## tetragonal GaBSi4P2 [#82]
WC results
remark: doubtful: it includes the strain energy of another functional's geometry
E_mix (ref. BSi2P and GaSi2P, both I-42d): 55.89 meV atom⁻¹